Computed values

1. amorphous In-Ga-Zn-O (In:Ga:Zn = 1:1:2), Zn atom (bonded to 4 O; 3.22 Å from the defect) at an O vacancy with one H 3.1 Å away (charge -1; as H on metal; the missing O was bonded to 1 In, 1 Ga and 2 Zn; the metals nearest to the vacant site are In at 1.7 Å, In at 2.1 Å, Zn at 2.2 Å, Ga at 2.7 Å and Zn at 3.2 Å): LAK on r2SCAN geometries (remark: such values missed their lab check; a learned potential made the glass; metals trap two of the electrons, and in HSE06 such forms are almost never as stable as charge +1; includes a lasting rearrangement of the glass) quadrupole coupling C_Q of ⁶⁷Zn 14.1 MHz